cyclo[C(CHCHO)CHCHCHCH]* → cyclo[C(CHCH)CHCHCHCH]* + O* on Rh(100); RPBE//rev-vdW-DF2 (remark: not checked against measurements); reaction energy (each species adsorbed separately): 0.12 eV